Simulation summary

We ran HSE06-D3(BJ)//r2SCAN+rVV10 on the reaction [C5H9O2]* + HfCl4 → Cl* + [C5H9O2]HfCl3* at a full inhibitor layer of pivalic acid (bound by tBuCOOH + OH* → C5H9O2* + H2O; 3.3 per nm²), less one molecule per cell, on amorphous HfO2 surface with an OH density of 6.7 nm⁻² (surface cell area 1.19 nm²) (remark: not checked against measurements; in the adsorbed product the ligand only bridges to the surface; one patch of a glass that a learned potential made) and found that its ΔE, separated reactants → adsorbed products is -2.56 eV.